Relaxed structures from a DFT study of B on Si's site next to vanadium (V, which isn't a vacancy) on Si's site in SiC (P63mc)

They can include metastable forms and reference structures, such as a clean host or a free molecule. Learned potentials proposed many of the starting structures, and made any amorphous part.

A periodic cell (BC200Si198V), relaxed in HSE06:
400
Lattice="15.3638 0 0 -7.6819 13.3055 0 0 0 20.1123" pbc="T T T"
Si 0 0.001 0.001
Si 3.072 0.002 0.003
Si 6.145 0 0.002
Si 9.218 0 0.002
Si 12.291 0.002 0.002
Si -1.536 2.662 0.001
Si 1.535 2.662 0.001
Si 4.607 2.661 0.003
Si 7.682 2.661 0.001
Si 10.756 2.661 0.002
Si -3.072 5.322 0.001
Si 0 5.322 0.001
Si 3.072 5.322 0.001
Si 6.145 5.322 0.001
Si 9.219 5.322 0
Si -4.609 7.983 0
Si -1.535 7.982 0.003
Si 1.535 7.982 0.003
Si 4.608 7.983 0.001
Si 7.682 7.983 0
Si -6.146 10.645 0
Si -3.073 10.645 0.002
Si 0 10.644 0.002
Si 3.072 10.645 0.001
Si 6.145 10.645 0
C 0 0.002 1.886
C 3.072 0.003 1.889
C 6.145 0.001 1.888
C 9.219 0.001 1.888
C 12.292 0.003 1.889
C -1.535 2.662 1.886
C 1.534 2.662 1.886
C 4.606 2.661 1.89
C 7.682 2.661 1.887
C 10.757 2.661 1.889
C -3.072 5.322 1.886
C 0 5.32 1.886
C 3.071 5.322 1.886
C 6.145 5.322 1.886
C 9.218 5.322 1.886
C -4.609 7.983 1.886
C -1.534 7.981 1.889
C 1.534 7.981 1.89
C 4.608 7.983 1.886
C 7.682 7.983 1.886
C -6.146 10.645 1.886
C -3.072 10.645 1.887
C 0 10.644 1.888
C 3.072 10.645 1.887
C 6.145 10.645 1.886
Si 0 1.777 2.52
Si 3.066 1.778 2.526
Si 6.143 1.775 2.518
Si 9.22 1.775 2.517
Si 12.298 1.778 2.524
Si -1.534 4.434 2.52
Si 1.534 4.434 2.521
Si 4.607 4.435 2.517
Si 7.681 4.436 2.515
Si 10.756 4.436 2.515
Si -3.072 7.096 2.515
Si 0 7.088 2.526
Si 3.072 7.095 2.517
Si 6.145 7.096 2.515
Si 9.218 7.096 2.514
Si -4.609 9.758 2.515
Si -1.536 9.756 2.518
Si 1.536 9.755 2.518
Si 4.609 9.757 2.515
Si 7.682 9.758 2.514
Si -6.146 12.42 2.516
Si -3.074 12.42 2.518
Si 0 12.419 2.517
Si 3.074 12.419 2.517
Si 6.146 12.419 2.515
C 0 1.775 4.408
C 3.059 1.782 4.421
C 6.142 1.776 4.41
C 9.22 1.776 4.41
C 12.303 1.781 4.421
C -1.536 4.435 4.408
C 1.535 4.435 4.408
C 4.608 4.436 4.407
C 7.682 4.436 4.407
C 10.755 4.436 4.407
C -3.073 7.096 4.406
C 0 7.081 4.421
C 3.073 7.095 4.407
C 6.145 7.096 4.406
C 9.218 7.097 4.406
C -4.609 9.757 4.406
C -1.536 9.755 4.409
C 1.536 9.754 4.41
C 4.609 9.757 4.407
C 7.682 9.758 4.406
C -6.146 12.419 4.406
C -3.075 12.42 4.409
C 0 12.419 4.409
C 3.075 12.42 4.41
C 6.146 12.419 4.407
Si 0.001 0.004 5.025
Si 3.068 0.007 5.032
Si 6.144 0.001 5.029
Si 9.219 0.001 5.028
Si 12.295 0.005 5.028
Si 4.601 2.663 5.032
Si 7.681 2.662 5.028
Si 10.761 2.663 5.028
Si -3.069 5.322 5.025
Si 3.068 5.32 5.029
Si 6.143 5.322 5.027
Si 9.219 5.322 5.027
Si -4.608 7.983 5.026
Si -1.533 7.977 5.032
Si 1.533 7.976 5.032
Si 4.607 7.982 5.027
Si 7.681 7.983 5.027
Si -6.145 10.646 5.026
Si -3.073 10.645 5.028
Si 0 10.643 5.029
Si 3.073 10.643 5.028
Si 6.146 10.645 5.027
Si -1.515 2.674 5.061
Si 1.516 2.674 5.067
Si 0.001 5.298 5.068
C 3.06 0.015 6.916
C 6.143 0.002 6.915
C 9.221 0.002 6.915
C 12.303 0.014 6.918
C 4.589 2.665 6.917
C 7.681 2.663 6.915
C 10.772 2.665 6.918
C -3.073 5.326 6.911
C 3.072 5.322 6.913
C 6.144 5.323 6.914
C 9.219 5.323 6.914
C -4.609 7.983 6.913
C -1.53 7.965 6.916
C 1.529 7.964 6.917
C 4.608 7.982 6.914
C 7.682 7.983 6.914
C -6.146 10.645 6.913
C -3.074 10.644 6.915
C 0 10.642 6.915
C 3.074 10.643 6.915
C 6.146 10.645 6.914
C -7.679 13.304 6.911
C -1.435 2.72 6.96
C 1.432 2.721 6.955
C 0 5.202 6.955
Si 1.515 0.93 7.535
Si 4.601 0.892 7.539
Si 7.681 0.888 7.541
Si 10.76 0.89 7.538
Si 13.854 0.92 7.513
Si 3.023 3.549 7.536
Si 6.134 3.549 7.54
Si 9.224 3.55 7.54
B 0.01 3.554 7.491
Si 12.333 3.555 7.513
Si -1.51 6.17 7.535
Si 1.512 6.166 7.536
Si 4.603 6.206 7.54
Si 7.68 6.208 7.54
Si 10.758 6.209 7.539
Si -3.068 8.863 7.54
Si 0 8.861 7.539
Si 3.067 8.86 7.54
Si 6.144 8.87 7.54
Si 9.219 8.871 7.54
Si -4.613 11.54 7.54
Si -1.537 11.531 7.541
Si 1.536 11.53 7.541
Si 4.613 11.536 7.54
Si 7.683 11.534 7.539
C 0.033 3.568 9.307
C 13.835 0.841 9.421
C 1.54 0.883 9.431
C 4.61 0.888 9.433
C 7.681 0.887 9.434
C 10.753 0.886 9.433
C 6.143 3.549 9.433
C 9.214 3.549 9.433
C 3.072 3.551 9.432
C 12.255 3.578 9.421
C -1.539 6.215 9.431
C 1.538 6.208 9.432
C 4.608 6.209 9.434
C 7.681 6.209 9.434
C 10.75 6.215 9.433
C -3.073 8.871 9.433
C 0 8.871 9.433
C 3.072 8.868 9.433
C 6.145 8.87 9.434
C 9.217 8.87 9.433
C -4.609 11.531 9.433
C -1.536 11.532 9.434
C 1.536 11.531 9.434
C 4.608 11.528 9.433
C 7.685 11.525 9.433
V -1.502 2.681 9.954
Si 1.536 2.658 10.03
Si -0.004 5.324 10.03
Si 3.077 -0.001 10.051
Si 6.144 0 10.054
Si 4.606 2.661 10.052
Si 7.676 2.66 10.054
Si 10.739 2.653 10.06
Si 3.071 5.321 10.053
Si 6.143 5.323 10.054
Si 9.216 5.324 10.055
Si -3.072 5.352 10.061
Si -4.61 7.989 10.055
Si -1.536 7.987 10.051
Si 1.535 7.981 10.052
Si 4.608 7.981 10.054
Si 7.681 7.983 10.054
Si -6.141 10.642 10.055
Si -3.072 10.645 10.053
Si -0.001 10.644 10.054
Si 3.069 10.64 10.054
Si 6.146 10.641 10.055
Si -7.656 13.292 10.061
Si 1.531 13.303 10.054
Si 4.593 13.296 10.06
C 3.073 0 11.939
C 6.146 0 11.941
C 9.218 0 11.941
C -1.531 2.665 11.91
C 1.536 2.664 11.925
C 4.609 2.662 11.939
C 7.681 2.662 11.941
C 10.752 2.663 11.939
C -3.076 5.328 11.941
C 0.002 5.321 11.924
C 3.073 5.323 11.94
C 6.145 5.323 11.941
C 9.218 5.323 11.941
C -4.61 7.985 11.942
C -1.536 7.984 11.939
C 1.537 7.984 11.939
C 4.609 7.983 11.941
C 7.682 7.983 11.941
C -6.145 10.643 11.942
C -3.073 10.645 11.941
C 0 10.645 11.941
C 3.072 10.644 11.941
C 6.146 10.644 11.941
C -7.679 13.301 11.941
C 4.609 13.303 11.94
Si 0.016 1.769 12.555
Si 3.074 1.775 12.563
Si 6.144 1.774 12.57
Si 9.213 1.773 12.572
Si 12.283 1.77 12.554
Si 1.537 4.436 12.562
Si 4.609 4.436 12.569
Si 7.68 4.436 12.57
Si 10.752 4.438 12.57
Si -1.533 4.452 12.555
Si -3.073 7.103 12.572
Si 0.001 7.097 12.563
Si 3.073 7.096 12.569
Si 6.145 7.096 12.57
Si 9.218 7.098 12.571
Si -4.608 9.758 12.571
Si -1.536 9.758 12.57
Si 1.535 9.756 12.57
Si 4.609 9.756 12.57
Si 7.683 9.756 12.571
Si -6.14 12.415 12.572
Si -3.072 12.419 12.57
Si -0.001 12.418 12.571
Si 3.069 12.415 12.572
Si 6.147 12.415 12.57
C -0.001 1.775 14.45
C 12.293 1.776 14.449
C -1.536 4.434 14.45
C 3.071 1.775 14.457
C 6.145 1.774 14.462
C 9.218 1.774 14.462
C 1.536 4.435 14.455
C 4.609 4.435 14.461
C 7.682 4.435 14.462
C 10.754 4.436 14.46
C -3.073 7.098 14.462
C 0 7.095 14.457
C 3.073 7.096 14.461
C 6.145 7.096 14.462
C 9.218 7.097 14.462
C -4.609 9.758 14.463
C -1.536 9.758 14.462
C 1.536 9.757 14.462
C 4.609 9.757 14.462
C 7.682 9.758 14.462
C -6.145 12.418 14.462
C -3.073 12.419 14.462
C 0 12.419 14.462
C 3.072 12.419 14.462
C 6.146 12.418 14.46
Si 0 0 15.08
Si 3.073 0.001 15.083
Si 6.145 0 15.085
Si 9.218 0 15.085
Si 12.292 0 15.08
Si -1.536 2.662 15.076
Si 1.537 2.663 15.079
Si 4.608 2.662 15.082
Si 7.681 2.662 15.085
Si 10.755 2.662 15.08
Si -3.073 5.323 15.08
Si 0.001 5.322 15.079
Si 3.073 5.322 15.081
Si 6.145 5.322 15.084
Si 9.217 5.323 15.084
Si -4.609 7.984 15.085
Si -1.535 7.984 15.083
Si 1.536 7.983 15.082
Si 4.609 7.983 15.084
Si 7.681 7.983 15.084
Si -6.145 10.644 15.085
Si -3.072 10.645 15.085
Si 0 10.644 15.085
Si 3.072 10.644 15.085
Si 6.145 10.644 15.084
C 0 0.002 16.966
C 3.073 0.001 16.969
C 6.145 0 16.97
C 9.218 0 16.97
C 12.291 0.002 16.966
C -1.536 2.661 16.962
C 1.535 2.661 16.965
C 4.608 2.661 16.969
C 7.682 2.661 16.97
C 10.756 2.661 16.966
C -3.072 5.322 16.966
C -0.001 5.322 16.965
C 3.072 5.322 16.968
C 6.145 5.322 16.97
C 9.219 5.322 16.969
C -4.609 7.984 16.97
C -1.536 7.983 16.969
C 1.536 7.983 16.969
C 4.609 7.983 16.97
C 7.682 7.984 16.97
C -6.145 10.645 16.97
C -3.073 10.645 16.971
C 0 10.645 16.97
C 3.072 10.645 16.97
C 6.145 10.645 16.969
Si 1.536 0.888 17.598
Si 4.609 0.887 17.6
Si 7.682 0.887 17.6
Si 10.755 0.887 17.599
Si 13.827 0.888 17.597
Si 0 3.548 17.596
Si 3.072 3.548 17.598
Si 6.145 3.548 17.6
Si 9.219 3.548 17.599
Si 12.292 3.548 17.597
Si -1.536 6.209 17.598
Si 1.536 6.209 17.598
Si 4.608 6.209 17.599
Si 7.682 6.209 17.599
Si 10.755 6.209 17.598
Si -3.072 8.871 17.6
Si 0 8.87 17.6
Si 3.072 8.87 17.6
Si 6.145 8.87 17.599
Si 9.218 8.871 17.6
Si -4.609 11.532 17.6
Si -1.536 11.532 17.6
Si 1.536 11.532 17.6
Si 4.609 11.532 17.599
Si 7.682 11.532 17.598
C 1.536 0.888 19.49
C 4.609 0.887 19.492
C 7.682 0.887 19.492
C 10.755 0.887 19.491
C 13.827 0.888 19.489
C -0.001 3.548 19.488
C 3.072 3.548 19.49
C 6.145 3.547 19.492
C 9.219 3.547 19.491
C 12.292 3.548 19.489
C -1.536 6.209 19.489
C 1.536 6.209 19.49
C 4.608 6.209 19.49
C 7.682 6.209 19.49
C 10.755 6.209 19.49
C -3.072 8.87 19.492
C 0 8.87 19.492
C 3.072 8.87 19.492
C 6.145 8.871 19.49
C 9.218 8.871 19.491
C -4.609 11.533 19.492
C -1.536 11.532 19.492
C 1.536 11.532 19.492
C 4.609 11.533 19.491
C 7.682 11.533 19.49

A periodic cell (BC200Si198V, charge -1, net moment 1 μB), relaxed in HSE06:
400
Lattice="15.3638 0 0 -7.6819 13.3055 0 0 0 20.1123" pbc="T T T"
Si 0 0.002 0.002
Si 3.072 0.002 0.003
Si 6.145 0.001 0.001
Si 9.219 0 0.002
Si 12.292 0.002 0.004
Si -1.536 2.662 0.003
Si 1.535 2.662 0.003
Si 4.607 2.661 0.003
Si 7.682 2.661 0.001
Si 10.757 2.661 0.003
Si -3.071 5.321 0.002
Si -0.001 5.321 0.002
Si 3.071 5.322 0.001
Si 6.145 5.322 0
Si 9.219 5.322 0
Si -4.609 7.983 0
Si -1.535 7.982 0.002
Si 1.535 7.982 0.002
Si 4.608 7.983 0.001
Si 7.682 7.983 0
Si -6.146 10.645 0.001
Si -3.073 10.645 0.001
Si 0 10.644 0.001
Si 3.072 10.644 0.002
Si 6.145 10.645 0.001
C 0 0.002 1.888
C 3.072 0.003 1.888
C 6.145 0.001 1.887
C 9.219 0.001 1.887
C 12.292 0.003 1.89
C -1.535 2.662 1.886
C 1.534 2.662 1.886
C 4.606 2.661 1.888
C 7.682 2.661 1.886
C 10.758 2.661 1.89
C -3.071 5.322 1.887
C -0.001 5.321 1.886
C 3.072 5.322 1.886
C 6.145 5.323 1.885
C 9.219 5.323 1.885
C -4.609 7.984 1.885
C -1.534 7.982 1.887
C 1.535 7.982 1.888
C 4.609 7.984 1.886
C 7.682 7.984 1.886
C -6.146 10.645 1.886
C -3.072 10.645 1.886
C 0 10.645 1.887
C 3.072 10.645 1.887
C 6.146 10.645 1.886
Si -0.001 1.778 2.526
Si 3.066 1.779 2.526
Si 6.144 1.776 2.518
Si 9.22 1.775 2.517
Si 12.299 1.779 2.529
Si -1.534 4.433 2.526
Si 1.534 4.435 2.523
Si 4.607 4.436 2.517
Si 7.682 4.436 2.516
Si 10.756 4.436 2.517
Si -3.072 7.096 2.516
Si 0 7.089 2.526
Si 3.072 7.095 2.517
Si 6.145 7.097 2.516
Si 9.219 7.097 2.516
Si -4.609 9.758 2.516
Si -1.536 9.756 2.518
Si 1.536 9.756 2.518
Si 4.609 9.758 2.517
Si 7.682 9.758 2.516
Si -6.146 12.421 2.517
Si -3.074 12.42 2.518
Si 0 12.419 2.517
Si 3.074 12.42 2.518
Si 6.146 12.42 2.518
C -0.001 1.777 4.412
C 3.062 1.782 4.418
C 6.143 1.776 4.408
C 9.22 1.776 4.407
C 12.305 1.782 4.423
C -1.535 4.434 4.412
C 1.536 4.436 4.406
C 4.609 4.437 4.406
C 7.682 4.437 4.407
C 10.755 4.437 4.406
C -3.072 7.099 4.404
C 0 7.085 4.417
C 3.073 7.097 4.406
C 6.146 7.097 4.406
C 9.219 7.097 4.406
C -4.609 9.759 4.405
C -1.536 9.756 4.408
C 1.536 9.756 4.408
C 4.61 9.758 4.407
C 7.682 9.758 4.407
C -6.145 12.42 4.406
C -3.075 12.421 4.408
C 0 12.42 4.408
C 3.075 12.421 4.409
C 6.147 12.419 4.407
Si 0.002 0.006 5.03
Si 3.069 0.008 5.033
Si 6.144 0.002 5.03
Si 9.22 0.002 5.03
Si 12.296 0.007 5.033
Si 4.601 2.663 5.033
Si 7.682 2.662 5.029
Si 10.761 2.662 5.031
Si -3.068 5.324 5.028
Si 3.068 5.321 5.031
Si 6.144 5.322 5.029
Si 9.221 5.322 5.029
Si -4.607 7.984 5.028
Si -1.532 7.978 5.033
Si 1.533 7.977 5.033
Si 4.608 7.983 5.029
Si 7.682 7.984 5.029
Si -6.145 10.647 5.028
Si -3.072 10.646 5.029
Si 0 10.644 5.03
Si 3.073 10.645 5.03
Si 6.146 10.647 5.03
Si -1.515 2.674 5.084
Si 1.518 2.675 5.07
Si 0.002 5.301 5.07
C 3.061 0.016 6.916
C 6.143 0.003 6.915
C 9.221 0.003 6.915
C 12.301 0.012 6.916
C 1.444 2.721 6.947
C 4.592 2.666 6.915
C 7.681 2.664 6.914
C 10.768 2.664 6.911
C 0.004 5.216 6.946
C -3.073 5.331 6.905
C 3.073 5.324 6.912
C 6.145 5.324 6.914
C 9.22 5.324 6.914
C -4.608 7.986 6.912
C -1.53 7.968 6.915
C 1.531 7.969 6.915
C 4.609 7.983 6.914
C 7.683 7.984 6.914
C -6.145 10.646 6.912
C -3.073 10.646 6.914
C 0 10.644 6.915
C 3.073 10.644 6.914
C 6.147 10.646 6.916
C -7.678 13.304 6.91
C -1.439 2.719 6.979
Si 1.513 0.934 7.537
Si 4.601 0.894 7.54
Si 7.682 0.889 7.542
Si 10.763 0.894 7.54
Si 13.853 0.914 7.536
Si 3.025 3.549 7.537
Si 6.136 3.549 7.541
Si 9.227 3.549 7.542
B 0.031 3.569 7.526
Si 12.323 3.561 7.532
Si -1.509 6.169 7.536
Si 1.512 6.171 7.537
Si 4.603 6.207 7.541
Si 7.682 6.209 7.542
Si 10.761 6.211 7.541
Si -3.067 8.864 7.541
Si 0.001 8.863 7.54
Si 3.067 8.863 7.541
Si 6.145 8.871 7.542
Si 9.221 8.873 7.541
Si -4.613 11.542 7.541
Si -1.537 11.533 7.541
Si 1.537 11.532 7.542
Si 4.612 11.538 7.544
Si 7.685 11.537 7.543
C 0.072 3.603 9.254
C 13.837 0.784 9.418
C 1.537 0.887 9.431
C 4.61 0.888 9.433
C 7.682 0.888 9.434
C 10.757 0.889 9.433
C 6.144 3.549 9.433
C 9.21 3.549 9.434
C 3.081 3.551 9.431
C 12.224 3.612 9.403
C -1.538 6.217 9.431
C 1.545 6.222 9.43
C 4.609 6.209 9.433
C 7.681 6.21 9.434
C 10.746 6.229 9.434
C -3.072 8.874 9.433
C 0.001 8.874 9.433
C 3.072 8.869 9.433
C 6.145 8.868 9.434
C 9.218 8.871 9.434
C -4.608 11.533 9.434
C -1.536 11.534 9.434
C 1.536 11.533 9.434
C 4.602 11.517 9.436
C 7.692 11.514 9.435
V -1.491 2.668 9.934
Si 3.07 0.005 10.049
Si 1.519 2.678 10.013
Si 4.606 2.664 10.05
Si 0.007 5.311 10.013
Si 3.069 5.322 10.048
Si -1.535 7.983 10.049
Si 6.144 0.002 10.053
Si 9.22 0.002 10.053
Si 7.678 2.663 10.053
Si 10.756 2.668 10.051
Si -3.079 5.344 10.053
Si 6.144 5.323 10.052
Si 9.219 5.325 10.052
Si -4.61 7.991 10.054
Si 1.537 7.983 10.05
Si 4.608 7.982 10.052
Si 7.682 7.983 10.053
Si -6.14 10.64 10.055
Si -3.072 10.646 10.052
Si 0 10.645 10.053
Si 3.069 10.638 10.054
Si 6.146 10.642 10.054
Si -7.664 13.286 10.057
Si 4.604 13.292 10.056
C 3.072 0 11.939
C 6.145 0 11.941
C 9.218 0 11.941
C 1.529 2.665 11.919
C 4.608 2.661 11.939
C 7.679 2.661 11.941
C 10.751 2.662 11.939
C -3.075 5.326 11.942
C -0.001 5.314 11.919
C 3.072 5.322 11.939
C 6.145 5.322 11.941
C 9.218 5.323 11.941
C -4.609 7.985 11.943
C -1.537 7.983 11.939
C 1.535 7.982 11.939
C 4.608 7.982 11.941
C 7.682 7.983 11.941
C -6.143 10.642 11.943
C -3.072 10.645 11.941
C 0 10.645 11.941
C 3.07 10.641 11.943
C 6.145 10.643 11.942
C -7.677 13.298 11.945
C 4.605 13.299 11.943
C 13.826 2.648 11.956
Si -1.535 4.426 12.549
Si -0.001 1.775 12.558
Si 3.065 1.778 12.556
Si 6.143 1.775 12.568
Si 9.218 1.775 12.567
Si 12.292 1.774 12.56
Si 1.531 4.432 12.555
Si 4.606 4.435 12.566
Si 7.681 4.435 12.567
Si 10.756 4.435 12.566
Si -3.072 7.096 12.569
Si -0.001 7.087 12.557
Si 3.07 7.094 12.566
Si 6.145 7.096 12.568
Si 9.219 7.096 12.568
Si -4.608 9.757 12.57
Si -1.536 9.756 12.567
Si 1.534 9.754 12.569
Si 4.608 9.756 12.568
Si 7.683 9.757 12.569
Si -6.144 12.417 12.571
Si -3.074 12.42 12.567
Si -0.001 12.419 12.568
Si 3.072 12.416 12.57
Si 6.146 12.418 12.568
C 0.003 1.77 14.46
C 3.07 1.775 14.455
C 6.144 1.774 14.462
C 9.216 1.773 14.462
C 12.286 1.77 14.461
C -1.537 4.434 14.454
C 1.535 4.433 14.454
C 4.608 4.435 14.46
C 7.681 4.435 14.462
C 10.754 4.434 14.461
C -3.073 7.097 14.462
C -0.001 7.093 14.455
C 3.072 7.095 14.46
C 6.145 7.096 14.462
C 9.218 7.096 14.462
C -4.609 9.757 14.464
C -1.537 9.757 14.461
C 1.535 9.756 14.462
C 4.608 9.756 14.462
C 7.682 9.757 14.463
C -6.144 12.416 14.464
C -3.073 12.418 14.462
C -0.001 12.418 14.462
C 3.07 12.416 14.463
C 6.145 12.417 14.462
Si 0.001 0 15.081
Si 3.072 0.001 15.08
Si 6.145 0 15.082
Si 9.217 0 15.083
Si 12.289 -0.001 15.082
Si 1.535 2.66 15.078
Si 4.606 2.661 15.079
Si 7.681 2.661 15.082
Si 10.755 2.659 15.081
Si 13.827 2.658 15.072
Si -3.071 5.32 15.078
Si -0.002 5.319 15.076
Si 3.07 5.32 15.078
Si 6.144 5.321 15.081
Si 9.219 5.321 15.082
Si -4.608 7.982 15.083
Si -1.536 7.981 15.08
Si 1.534 7.98 15.079
Si 4.608 7.982 15.082
Si 7.682 7.983 15.082
Si -6.145 10.644 15.084
Si -3.072 10.644 15.083
Si -0.001 10.644 15.082
Si 3.071 10.643 15.083
Si 6.145 10.644 15.083
C 0 -0.001 16.969
C 3.073 0.001 16.968
C 6.145 0 16.97
C 9.218 0 16.97
C 12.29 -0.001 16.97
C -1.537 2.66 16.965
C 1.536 2.661 16.967
C 4.608 2.661 16.968
C 7.681 2.661 16.97
C 10.754 2.661 16.97
C -3.073 5.321 16.967
C -0.001 5.321 16.966
C 3.071 5.321 16.967
C 6.145 5.322 16.969
C 9.218 5.322 16.969
C -4.609 7.983 16.97
C -1.536 7.982 16.968
C 1.535 7.982 16.968
C 4.608 7.983 16.969
C 7.682 7.983 16.97
C -6.146 10.644 16.971
C -3.073 10.644 16.97
C 0 10.644 16.97
C 3.072 10.643 16.97
C 6.145 10.644 16.97
Si 1.536 0.888 17.598
Si 4.608 0.887 17.598
Si 7.682 0.887 17.599
Si 10.755 0.887 17.599
Si 13.827 0.887 17.597
Si -0.001 3.547 17.596
Si 3.071 3.548 17.598
Si 6.144 3.547 17.598
Si 9.219 3.547 17.599
Si 12.292 3.547 17.597
Si -1.536 6.208 17.597
Si 1.535 6.208 17.597
Si 4.608 6.208 17.597
Si 7.682 6.208 17.598
Si 10.756 6.208 17.598
Si -3.072 8.87 17.598
Si 0 8.869 17.598
Si 3.071 8.869 17.598
Si 6.145 8.87 17.598
Si 9.218 8.87 17.599
Si -4.609 11.532 17.599
Si -1.537 11.531 17.599
Si 1.536 11.531 17.599
Si 4.609 11.531 17.6
Si 7.681 11.532 17.599
C 1.536 0.888 19.49
C 4.609 0.887 19.491
C 7.682 0.887 19.491
C 10.755 0.887 19.492
C 13.827 0.888 19.49
C -0.001 3.548 19.489
C 3.072 3.548 19.49
C 6.144 3.548 19.491
C 9.219 3.548 19.492
C 12.292 3.548 19.49
C -1.536 6.209 19.489
C 1.535 6.209 19.49
C 4.608 6.209 19.49
C 7.682 6.209 19.49
C 10.755 6.209 19.49
C -3.072 8.87 19.491
C 0 8.87 19.49
C 3.072 8.87 19.491
C 6.145 8.87 19.491
C 9.218 8.87 19.49
C -4.609 11.533 19.491
C -1.536 11.532 19.491
C 1.536 11.532 19.491
C 4.609 11.532 19.492
C 7.682 11.532 19.491
